Within r²SCAN+rVV10, a single Co adatom on Zn-substituted Ta(110) (Zn in 1/4 of the top layer) (remark: functionals disagree on its spin; the added element's arrangement is assumed) is found to have an energy change on exchange with a surface atom of -0.781 eV. Within r²SCAN+rVV10, a single W adatom on Mo(110) with Sb in a quarter of its top layer (remark: a lower site may have been missed; the adatom is metastable, as it's lower once it enters or rearranges the surface; the adatom is partly embedded, or the surface buckles under it; the added element's arrangement is assumed) is found to have an energy change on exchange with a surface atom of -3.368 eV.